First-principles data

Within RPBE//rev-vdW-DF2, the dissociation step *CHCHCCHCH → *CHCHCCH + *CH on the (110) facet of Mo is found to have an activation barrier relative to the adsorbed reactant of 0.61 eV. the nitrogen-on-oxygen substitutional defect in InGaZnO₄ (amorphous, low density, 4.75 g/cm³) (O site, d(O–Zn) = 1.95, 2.00, 2.05 Å and d(O–In) = 2.06 Å in the defect-free cell) was studied in DD-PBE0 (remark: a learned potential made the glass; not checked against measurements, and a related check on crystals missed; a single hole may be bound too weakly; one site in one model), where its effective U of the defect equals -0.05 eV. gaseous Nb(N(CH3)2)5 (partial pressure 10 Pa in 100 Pa of N₂) was studied in unimolecular rate theory on r²SCAN-D4//PBE0-D3(BJ) (remark: the same calculation in ωB97M-V missed its lab check on main-group rates), where its log10 of the upper limit to the total single-step unimolecular decomposition rate in s⁻¹ at 100 °C equals -3.6, its log10 of the upper limit to the total single-step unimolecular decomposition rate in s⁻¹ at 200 °C equals 0.0, its log10 of the upper limit to the total single-step unimolecular decomposition rate in s⁻¹ at 300 °C equals 2.4, its log10 of the upper limit to the total single-step unimolecular decomposition rate in s⁻¹ at 400 °C equals 4.3 and its T at which k_uni,max = 0.01 s⁻¹ (upper bound, all one-step unimolecular decomposition channels) equals 140 °C. Within r²SCAN+rVV10, MeOH adsorbed on α-cristobalite SiO2(101) with 4.9 F per nm² (adsorbed without dissociation, 0.61/nm²) (remark: not checked against measurements) is found to have an E_slab+ads − E_slab − E_ads,free of -0.44 eV. Within rev-vdW-DF2, the band of the Si-H stretch of SiH bonded to Ge and two Si (one mode per cell) at the reacting site after the step SiH3CH3(g) → SiH2CH3* + H* (at the two atoms of one dimer (bare Si and bare Ge)) on (2×1) reconstruction of clean Si(001) (2.4 nm² per periodic cell) (remark: not checked against measurements; the product may have lower forms) is found to have an integrated IR absorption intensity per cell, polarised along the surface normal of 10 km/mol. Within DFT (r2SCAN), an O atom (bonded to 3 In and 1 Zn at 2.02 to 2.35 Å) in a-In–Ga–Zn–O with cation ratio In:Ga:Zn = 2:2:1 (pristine structure from quench run 2) (remark: such values missed their lab check; a learned potential made the glass) is found to have a ¹⁷O NMR quadrupolar coupling parameter C_Q of -2.36 MHz and a quadrupole asymmetry parameter η of 0.85. A Ga atom (bonded to 4 O; 3.64 Å from the defect) at interstitial H (charge +1; as a hydroxyl; nearest metals Zn at 2.5 Å, Zn at 2.5 Å, Zn at 2.5 Å, Zn at 2.9 Å and Ga at 2.9 Å) in a-GaZnO (Ga:Zn = 1:2) was studied in LAK on r²SCAN geometries (remark: such values missed their lab check; a learned potential made the glass), where its quadrupole interaction constant C_Q of the ⁷¹Ga nucleus equals 16.7 MHz. Within HSE06 (partly with r²SCAN force constants) + T-matrix and Boltzmann transport, Au_Ge in zinc-blende Ge₀.₅Si₀.₅ (modeled as ordered, charge state q = -1, no phonon scattering by electrons or holes) (remark: the same calculation in r2SCAN missed its lab check on dopants that give free carriers; rough, as its electronic state depends on the k-points; the real, disordered material conducts heat much less well; the force constants are rough) is found to have a κ_lat(300 K) at a defect concentration of 1×10¹⁷ cm⁻³ of 129 W m⁻¹ K⁻¹, a phonon heat conductivity for 1 × 10¹⁸ defects per cubic centimetre at 300 K of 109 W m⁻¹ K⁻¹, a phonon contribution to the thermal conductivity at 300 K with 1 × 10¹⁹ defects per cm³ of 69.8 W m⁻¹ K⁻¹ and a lattice heat conductivity for 1 × 10²⁰ defects per cubic centimetre at 300 K of 28.5 W m⁻¹ K⁻¹. Within transition-state theory on optB88-vdW//r²SCAN+rVV10, the reaction N-[C6H12BO2]* + MoCl5 → N-MoCl4* + [C6H12BO2]Cl at a full inhibitor layer of pinacolborane (bound by HBpin + H* → BC6H12O2* + H2; 1.7 per nm²), less one molecule per cell, on amorphous Si3N4 with 4.3 NH2 and 4.3 NH per nm² (1.16 nm² cell, gas at 10 Pa) (remark: not checked against measurements; its edge-sharing tetrahedra may be unusually reactive; one patch of a glass that a learned potential made; the slab has a lower form; with estimated vibrations) is found to have a log10 of the net rate per site in s⁻¹ at 250 °C, ignoring competing reactions of -18.4, a log10 of the net rate per site in s⁻¹ at 400 °C, ignoring competing reactions of -14.3 and a log10 of the net rate per site in s⁻¹ at 550 °C, ignoring competing reactions of -12.1. Ni2TiIn (space group Fm-3m) (r2SCAN structure) was studied in PBEsol + Boltzmann transport with a constant mean free path (remark: the same calculation in r2SCAN missed its lab check; the lattice has imaginary phonons at 295 K in one or more functionals; the mean Hall coefficient's sign depends on the scattering that is assumed), where its ordinary Hall coefficient for ωcτ ≪ 1 at 295 K (RH < 0 for electrons) equals 0.048 ×10⁻¹⁰ m³/C. Within non-spin-polarized r²SCAN+rVV10//rev-vdW-DF2 in VASP, the reaction Ru(acac)* + H* → Ru* + Hacac* on Ru(0001) (Hacac: acetylacetone (enol), acac: acetylacetonate) (remark: the same calculation in rev-vdW-DF2 missed its lab check; these minima needn't be the lowest) is found to have an Ea,fwd (from the adjacent pre-TS minimum) of 1.470 eV and a barrier of the reverse reaction from the nearest minimum on the product side of the transition state of 0.253 eV. A surface Ni atom (bonded to 4 Si, and to Cl of the adsorbate; 0.2 Å above the adsorbate-free surface's top heavy atom) beside reacted TaCl5 (split into Cl3Ta (on Ni and Si) and 2 × Cl (on Si)) on bare NiSi(010), in the setting Pnma, whose b is the shortest axis (coverage 0.89 per nm²) was studied in r²SCAN on r²SCAN+rVV10 geometries (remark: the thin slab distorts; the surface is metastable, as it has a lower form; other products may be lower), where its Ni Bader charge (ground state) equals -0.29 e and its q_Bader(Ni) with the core hole (hole charge included) equals 0.07 e. The reaction [C2H3O2]* + Ru(tmm)(CO)3 → [C2H3O2]Ru(tmm)(CO)2* + CO (Ru(tmm)(CO)3 = tricarbonyl(trimethylenemethane)ruthenium) at a full inhibitor layer of acetic acid (bound by AcOH + OH* → C2H3O2* + H2O; 5.4 per nm²), less one molecule per cell, on OH-terminated amorphous Al₂O₃ (7.2 OH nm⁻²) (at a gas pressure of 10 Pa, in a 1.11 nm² simulation cell) was studied in transition-state theory on HSE06-D3(BJ)//r²SCAN+rVV10 (remark: not checked against measurements; an unconfirmed saddle; one patch of a glass that a learned potential made; the reference layer relaxed to a lower form; the slab has a lower form; with estimated vibrations), where its log10 of the net rate per site in s⁻¹ at 150 °C, ignoring competing reactions equals -17.8, its log10 of the net rate per site in s⁻¹ at 250 °C, ignoring competing reactions equals -14.8 and its log10 of the net rate per site in s⁻¹ at 350 °C, ignoring competing reactions equals -12.6. The F_C-V_Si associate in 4H-SiC (4H polytype, charge +1, spin 1, on the hexagonal site of Si and the quasi-cubic site of C, about Cs symmetry, nucleus: Si with 4 C at 1.82 to 1.90 Å, 1.82 Å from the atom with the most spin) was studied in DD-PBE0 on HSE06 geometries, where its ∫(ρ↑ − ρ↓) dV over the atom's Voronoi cell equals 0.016 electrons. The reaction ethanedithiol → HS* + C2H4* + HS* (in which further bonds part too; ethanedithiol = 1,2-ethanedithiol) on clean copper (111) surface (in-plane cell area 0.88 nm²) was studied in r²SCAN+rVV10 (remark: this method missed its lab check on barriers), where its Ea from the adsorbed state equals 0.59 eV and its TS energy relative to separated reactants equals -0.64 eV. Within rev-vdW-DF2, CH on the (211) surface of rhodium precovered with 16.9 oxygen atoms per nm² (slab cell with a surface area of 1.07 nm²) (remark: this method missed its lab check on clean surfaces; the surface itself rearranges; an adsorbed state may be short-lived; the layer has a lower arrangement that the search missed; may include a further rebuilding of the surface; the layer is metastable) is found to have an E_form using CH₄ gas and H₂ gas as references of 1.44 eV and an E_ads − E_ads(clean surface), positive if weaker of 0.91 eV. the gas-phase ion-pair formation e⁻ + GeMe2Et → GeMe2⁻ + C2H5⁺ + e⁻ was studied in ωB97M-V//ωB97X-D3(BJ) (remark: not checked against measurements), where its thermochemical reaction threshold ΔE(0 K) equals 9.36 eV. Within ωB97M-V//ωB97X-D3(BJ), the gas-phase dissociation InH2Me⁻ → InHMe + H⁻ (remark: not checked against measurements) is found to have a dissociation energy (T = 0 K) of 2.67 eV. Zn on Ga's site in free-standing monolayer GaS was studied in hybrid DFT (HSE06) (remark: such sites, shapes and spins missed their lab check), where its total magnetic moment (spin only) in charge state -1 equals 0.0 μB, its separation between the Zn atom and its closest neighbour, S, for q = -1 equals 2.38 angstrom and its QB(Zn) at q = -1 equals 0.69 e. Within hybrid DFT (HSE06), orthorhombic Pca2_1 Hf₀.₅Zr₀.₅O₂ with Al and Si on 6.25% and 3.12% of the cation sites and compensating V_O on 1.56% of the O sites (zero pressure, one Zr₁₅Hf₁₄Al₂SiO₆₃ SQS) (remark: not checked against measurements; the polar phase is strongly distorted; uncertain, as one strain is very soft) is found to have a bulk modulus K (VRH) of 177 GPa and a shear modulus (Voigt–Reuss–Hill average) of 72 GPa. Within optB86b-vdW on r²SCAN geometries, Mg_Ti in TiSi₂ (space group Fddd, #70) (remark: not checked against measurements) is found to have a solution energy of Mg relative to bulk Mg and bulk Ti of 2.91 eV. Within ωB97M-V//ωB97X-D3(BJ), gaseous RuCl3 (name: ruthenium trichloride) is found to have a ΔE_relax (cation, neutral geometry → cation geometry) of -0.20 eV and an E(anion//anion) − E(anion//neutral) of -0.77 eV. Within r²SCAN+rVV10, the band of the O-H stretch of OH bonded to Hf (one mode per cell) at the reacting site before the step O-H* + SiMe3(NMe2) → O-SiMe3* + HNMe2 on hydroxylated (-111)-oriented monoclinic HfO₂ surface with 2.3 × 10¹⁴ terminal and 2.3 × 10¹⁴ bridging OH per cm² (1.3 nm² per periodic cell) (remark: not checked against measurements) is found to have an integrated IR absorption intensity per cell, polarised along the surface normal of 13 km/mol. Within PBEsol + a Boltzmann size-effect model, half-Heusler MgPdSb (monocrystalline, zero surface specularity, mean over crystallographic orientations) (remark: not checked against measurements; its bulk resistivity comes from a calculation that missed its lab check) is found to have a thin-film resistivity at 295 K and 5 nm thickness of 20.5 uOhm cm, a thin-film resistivity at 295 K and 10 nm thickness of 15.3 uOhm cm, a thin-film resistivity at 295 K and 20 nm thickness of 12.5 uOhm cm and a thin-film resistivity at 295 K and 50 nm thickness of 10.8 uOhm cm.